DFT results

Zn2HgS3 in P3m1, (0001) biaxial strain, ε = +1% by Stillinger-Weber (force field) => elastic strain energy 1.814 meV per atom, avg. in-plane stress (+ = tension) 1.362 GPa
ordered Hf0.25Ti0.75O2 in C222, (100) biaxial strain, ε = -3% by CHGNet 0.3.0 (machine-learned potential) => elastic strain energy 12.08 meV per atom, avg. in-plane stress (+ = tension) -5.213 GPa
AlIn5N6 in Cm, +0.75% uniaxial deformation along [100] by DFT (LDA) => elastic strain energy 0.400 meV per atom, σ_uniaxial (tensile > 0) 1.202 GPa
Ga5InN6 in P31m, (10-10) biaxial strain, ε = -1% by GFN1-xTB (tight binding) => elastic strain energy 1.549 meV per atom, avg. in-plane stress (+ = tension) -1.874 GPa